DFT results

1. Mg6HgO7 in R-3m: DFT (PBEsol) (remark: doubtful: two programs disagree under PBEsol) lowest zone-center optical phonon frequency (negative if imaginary) 14.94 cm⁻¹
2. ZrTaNb$_2$N$_4$ in Pmm2, no. 25: MACE-MPA-0 (machine-learned potential) volume 11.2 Å^3/atom
3. CdTiTeO$_6$ in P312, no. 149: HSE06 hybrid DFT (remark: without LO-TO splitting) maximum zone-center phonon frequency (no LO-TO splitting) 718 cm⁻¹
4. ZnCd3Te4 in P3m1: r2SCAN meta-GGA formation energy from the elements -0.55 eV atom⁻¹
5. SrRhSn in P4/nmm, no. 129: HSE06 hybrid DFT N(E) within ~0.4 eV of E$_F$ 0.526 states/eV per atom
6. Ba4SeTe3 in Cmmm: mBEEF (remark: doubtful) conduction-band effective mass 0.43 m_0
7. ZrNbBi in I4/mmm, no. 139: DFT (PBEsol) formation energy from the elements -0.24 eV atom⁻¹
8. NbCoMo$_4$ in Cmm2, no. 35: HSE06 hybrid DFT (remark: without LO-TO splitting) maximum zone-center phonon frequency (no LO-TO splitting) 279 cm⁻¹